Computed values

compound & functional & ρ$_{calc}$ [g/cm3] & E$_{hull}$ (compound itself excluded from the hull) [meV/atom] & crystal binding energy relative to isolated atoms [eV per atom] & measured \\
\hline
β-Sr$_2$SiO$_4$ & r2SCAN & 4.54 & -59 & 6.08 & Sr2SiO4 (orthorhombic, Pnma): density = 4.506 g/cm³ \\